Calculated properties

Formula & Symmetry & System & Theory & Remark & Result \\
\hline
Ru & P63/mmc & interstitial N at the I1 stacking fault on (0001) & PBEsol on r2SCAN geometries & not checked against measurements & segregation energy (on the lowest site in the fault, negative if bound) -0.905 eV \\
GaN & P63mc & Y_Ga at the (10-10) IDB* inversion domain boundary, charge 0 & r2SCAN & not checked against measurements & segregation energy (on the site nearest the fault plane, negative if bound) -0.142 eV \\
SiC & P63mc & He interstitial at SF(4,1) on (0001), 4H polytype, Zhdanov numbers counted towards the Si face, charge 0 & PBEsol on rescaled r2SCAN geometries (VASP) & not checked against measurements & segregation energy (on the lowest site in or beside the fault, negative if bound) -0.009 eV \\
Al & Fm-3m & Nb substituting for Al at an intrinsic stacking fault (ISF) on (111) & PBEsol on rescaled r2SCAN geometries (VASP) & not checked against measurements; the reference site may not be converged & segregation energy (on the site nearest the fault plane, negative if bound) -0.064 eV \\
Rh & Fm-3m & Si substituting for Rh at the (111) coherent twin boundary & RPBE on r2SCAN geometries & not checked against measurements & segregation energy (on the site nearest the fault plane, negative if bound) -0.057 eV; segregation energy (on the lowest site near the fault, negative if bound) -0.060 eV \\
ZnSe & F-43m & H in an interstitial site at the coherent twin boundary with (111) twin plane, a rotation twin, charge +1 & HSE06 on r2SCAN geometries & not checked against measurements & segregation energy (on the lowest site in the fault, negative if bound, from the side of the polar fault on which the guest's energy is lower) -0.010 eV; segregation energy (on the lowest site near the fault, negative if bound, from the side of the polar fault on which the guest's energy is lower) -0.047 eV \\
rhenium & P6$_3$/mmc, hexagonal & Sn solute atom at an Re lattice site near the I2 SF on (0001) & r2SCAN & not checked against measurements; the reference site may not be converged & segregation energy (on the site nearest the fault plane, negative if bound) -0.034 eV; segregation energy (on the lowest site near the fault, negative if bound) -0.079 eV \\
InP & F-43m & germanium on an indium site at an antiphase domain boundary lying on (110), after sliding sideways from the ideal structure, charge +1 & r2SCAN & not checked against measurements; the reference site may not be converged & segregation energy (on the site nearest the fault plane, negative if bound) -0.432 eV \\
Si in place of one Co atom 0.1 Å below the Co/Si-terminated CoSi(100) surface & - & - & BEEF-vdW on rescaled rev-vdW-DF2 geometries & the same calculation in rev-vdW-DF2 missed its lab check on pure metals; run without spin, though it may be magnetic & segregation energy (from the like site 4.3 Å deep, negative if this site is favored) -1.95 eV \\
Cu & Fm-3m & Pt on Cu's site at the top of the slip by 1/6[11-2] on (111) & RPBE on r2SCAN geometries & not checked against measurements & segregation energy (on the site nearest the fault plane, negative if bound) -0.012 eV \\
Mo & Im-3m & Sb substituting for Mo at the (112) coherent twin boundary & PBEsol on r2SCAN geometries & not checked against measurements & segregation energy (on the site nearest the fault plane, negative if bound) -0.266 eV \\
Si & Fd-3m & Sb substituting for Si at an intrinsic stacking fault (ISF) on (111), charge +1 & r2SCAN (VASP) & not checked against measurements; may be wrong, to judge by measurements & segregation energy (on the site nearest the fault plane, negative if bound) -0.050 eV \\